{"compound": "V₂TiC₂", "space_group": "Immm", "system": "N substituting for C, N doping level: 25%", "method": "LAK", "density of states within about 0.4 eV of the Fermi level [states/eV per atom]": 0.435}
{"compound": "GaSc₃", "space_group": "Pm3̄m", "method": "WC", "density of states within about 0.4 eV of the Fermi level [states/eV per atom]": 1.305}
{"compound": "Rh₇Sc₄Ge₆", "space_group": "Im3̄m", "system": "Mg substituting for Sc, 1-in-8 replacement", "method": "DFT (PBEsol)", "density of states within about 0.4 eV of the Fermi level [states/eV per atom]": 0.421}
{"compound": "In8N5As3", "space_group": "P3m1", "method": "hybrid DFT (HSE06)", "density of states within about 0.4 eV of the Fermi level [states/eV per atom]": 0.063}
{"compound": "WFeBa₂O₆", "space_group": "Fm3̄m", "system": "Al substituting for Fe, 1-in-4 replacement", "method": "MS1", "density of states within about 0.4 eV of the Fermi level [states/eV per atom]": 0.094, "spin polarisation near the Fermi level [%]": -77.27, "net spin moment of the cell [μB]": 11, "largest spin moment on one atom [μB]": 3.621}
{"compound": "Nb5Bi", "space_group": "C2/m", "system": "Sb substituting for Bi, 1 in 4", "method": "r²SCAN+SOC", "density of states within about 0.4 eV of the Fermi level [states/eV per atom]": 0.759}
{"compound": "ZrNb5N6", "space_group": "P-6m2", "method": "hybrid DFT (HSE06)", "density of states within about 0.4 eV of the Fermi level [states/eV per atom]": 0.175}
{"compound": "VCr₄Te₈", "space_group": "P3̄m1", "method": "N12", "density of states within about 0.4 eV of the Fermi level [states/eV per atom]": 0.643, "spin polarisation near the Fermi level [%]": 52.73, "largest spin moment on one atom [μB]": 2.762}
{"compound": "full-Heusler AlFeCo₂", "system": "vanadium substituting for Al, V doping level: 25%", "method": "DFT-LDA", "density of states within about 0.4 eV of the Fermi level [states/eV per atom]": 1.086, "spin polarisation near the Fermi level [%]": -48.47, "net spin moment of the cell [μB]": 19.33, "largest spin moment on one atom [μB]": 2.684}
{"compound": "PdPtHfMg", "space_group": "F4̄3m", "system": "neutral Pt antisite on the Hf site, cell size N_atoms = 32", "method": "DFT (PBEsol)", "density of states within about 0.4 eV of the Fermi level [states/eV per atom]": 0.516}
{"compound": "ZrKTe₂", "space_group": "R3m", "system": "Sb substituting for Te (site 2 of 2), 1-in-14 replacement", "method": "OFR2", "density of states within about 0.4 eV of the Fermi level [states/eV per atom]": 0.546}
{"compound": "Ni₄Pt₄Fe₅", "space_group": "P1̄", "system": "Mo substituting for Fe (next to 4 Fe, 3 Ni and 5 Pt), 1-in-10 replacement", "method": "DFT (r2SCAN)", "remark": "doubtful", "density of states within about 0.4 eV of the Fermi level [states/eV per atom]": 0.791, "spin polarisation near the Fermi level [%]": -50.13, "net spin moment of the cell [μB]": 34.89, "largest spin moment on one atom [μB]": 3.268}